| compound | system | theory | remark | average In 3d chemical shift at 28 indium sites from the mean indium binding energy in the defect-free film [eV] | minimum In 3d core-level shift (CLS) across 28 In sites, referenced to the mean In binding energy in the defect-free film [eV] | In 3d core-level binding energy shift relative to the In average in the defect-free film (maximum over 28 sites where the atom is In) [eV] | 1σ spread of the In 3d core-level binding-energy shift over 28 sites where that atom is In [eV] | mean In 3d core-level binding-energy shift over the 5 sites bonded to 3 O (relative to the In mean in the defect-free film) [eV] | mean In 3d core-level binding-energy shift over the 16 sites bonded to 4 O (relative to the In mean in the defect-free film) [eV] |
|---|---|---|---|---|---|---|---|---|---|
| amorphous phase of InGaZnO$_{4}$ (270 K/ps quench) | metal with a share of the trapped electrons at an O vacancy (charge 0) | r2SCAN ΔSCF | not checked against measurements; a learned potential made the glass; some sites aren't minima in HSE06; some sites include a lasting rearrangement of the glass | -0.22 | -0.76 | 0.35 | 0.26 | -0.07 | -0.29 |